DFT results

r²SCAN run on Co_Al at the Σ3 (111)[1-10] STGB in CsCl-type NiAl, area per solute atom of 0.57 nm² (remark: not checked against measurements) finished: E_seg at the most stable segregation site, relative to a substitutional site in bulk NiAl (negative if bound) = -0.07 eV